First-principles data

Formula; Symmetry; Functional; Remark; Conduction-band effective mass [m₀]
GeSb2SeTe3; #160; vdW-DF-cx; doubtful; 0.12
In2ScGaAl4O12; #1; DFT (LDA); -; 0.34
SnGeF4; #20; DFT-PBEsol; -; 0.76
NaLiTa2O6; Cmmm; r2SCAN+rVV10; -; 0.45
Cd4S2TeSe; #6; DFT-PBEsol; -; 0.07
ScAl2N3; #9; vdW-DF-cx; -; 0.86
Zn4Se2STe; Pmm2; DFT (r2SCAN); -; 0.14
CdZn2SeTe2; #156; PBE+D3; doubtful: the gap is so narrow that the bands may be inverted; 0.06
InGaSe2; Pm; PBE+D3(BJ); -; 0.09
OsRu3P8; C2/m; DFT-PBEsol; -; 0.71
demicheleite-(I) (BiSI); Pnma; DFT-PBEsol; -; 0.30
BN; Fmm2; DFT (LDA); -; 0.47